r2SCAN molecular dynamics predicts that a recoil event initiated on the oxygen sublattice of ZnGaInO4 (layered, Ga/Zn-ordered structure, axes b < a < c, bonded to 3 In and 1 Zn, 182-atom cell at 0 K, kicked along [0.54 -0.85 1], 38° from pointing at a bonded neighbour, on a line that passes 0.7 Å from the O atom 4.7 Å ahead, one trajectory after a recoil of 18.8 eV) (remark: may be off, as a trajectory didn't conserve energy well) has a PKA kinetic energy at t = 2.99 fs of 17.25 eV, a PKA kinetic energy at t = 3.74 fs of 16.34 eV, a PKA kinetic energy at t = 6.04 fs of 12.54 eV, a PKA kinetic energy at t = 8.54 fs of 9.40 eV, a PKA kinetic energy at t = 12.49 fs of 9.27 eV and a PKA kinetic energy at t = 18.91 fs of 7.27 eV.
r2SCAN molecular dynamics predicts that a recoiling Sb atom in GaSb [F-43m] (bonded to 4 Ga, 144-atom cell at 0 K, kicked along [1 0.08 0.09], 55° from pointing at a bonded neighbour, on a line that passes 1.6 Å from the Ga atom 4.8 Å ahead, one trajectory after a recoil of 13.1 eV) has a PKA kinetic energy at t = 76.78 fs of 4.06 eV, a PKA kinetic energy at t = 116.12 fs of 0.98 eV, a PKA kinetic energy at t = 176.12 fs of 0.02 eV, a PKA kinetic energy at t = 258.62 fs of 0.46 eV, a PKA kinetic energy at t = 386.12 fs of 0.04 eV and a PKA kinetic energy at t = 573.62 fs of 0.19 eV.